compound; space group; case; functional; remark; net magnetic moment [μB per atom]; lab value
CoPt2Cu2; P-3m1; -; AM05; -; 0.43; -
Sr2IrO4; I4/mmm; -; r²SCAN+SOC; -; 0.08; Sr2IrO4 (I41/acd): saturation moment per atom 0.0071 μB (polycrystal, 5 K, weak ferromagnet, value at 70 kOe, magnetometry)
MnCo3Al2; #123; -; LDA; -; 0.69; -
RbCrF3; #12; -; PBEsol; -; 0.80; -
RbLi2CrO4; #121; ferromagnetic (110) planes stacked antiferromagnetically; v2-sregTM; -; 0.00; -
NiVO4; P2/c; -; HLE17; -; 0.17; -
NdMnOTe2; #12; -; PBEsol; -; 1.38; -
Fe6In2SnPb3; #44; at 6 GPa; optB86b-vdW; not the ground state; 0.93; -